Computed values

| Formula | Symmetry | System | Functional | Remark | Result | experiment |
|---|---|---|---|---|---|---|
| CdIn2SnSb4 | No. 8 | under biaxial strain of +1.5% in the (001) plane | DFT (LDA) | - | calculated bandgap 0.00 eV | - |
| B2 RuGa | - | - | DFT-PBEsol | - | bulk elastic modulus 228 GPa | - |
| zinc-blende ZnSe | - | - | DFT-PBE | - | heat of formation -0.71 eV/atom | formation enthalpy = -0.8457 eV/atom (zincblende, 300 K) |
| B2 IrAl | - | at a pressure of 2 GPa | optB88-vdW | doubtful | electronic density of states near the Fermi level (within about 0.2 eV) 0.267 states/eV per atom | - |